DFT results

[DFT-r2SCAN] cubic C (Fd-3m), substitutional La, q = -1: isotropic on-site force constant of La = 34.9 eV/Å²
[DFT-HSE06] ZnInGaO4 (R3m), La on Ga's site, ordered model, neutral (remark: its small supercell probably lowers the symmetry): smallest eigenvalue of the on-site force-constant matrix of La = 18.2 eV/Å², middle eigenvalue of the on-site force-constant matrix of La = 19.2 eV/Å², largest eigenvalue of the on-site force-constant matrix of La = 19.2 eV/Å²
[DFT-PBEsol] zincblende GaP, La on the Ga site, charge-neutral (remark: from a small supercell, whose images affect the defect strongly; rough, as an atom is too loosely held to be harmonic): isotropic on-site force constant of La = 9.3 eV/Å²
[DFT-HSE06] baddeleyite-type HfO2, La on the Hf site, q = -1: smallest eigenvalue of the on-site force-constant matrix of La = 17.6 eV/Å², middle eigenvalue of the on-site force-constant matrix of La = 22.3 eV/Å², largest eigenvalue of the on-site force-constant matrix of La = 25.4 eV/Å²
[DFT-PBEsol] 4H-SiC (P63mc), La on C's site, 4H polytype, hexagonal (h) C site, charge -1, La relaxed off the site (remark: from a small supercell, whose images affect the defect strongly): smallest eigenvalue of the on-site force-constant matrix of La = 12.8 eV/Å², middle eigenvalue of the on-site force-constant matrix of La = 14.5 eV/Å², largest eigenvalue of the on-site force-constant matrix of La = 17.8 eV/Å²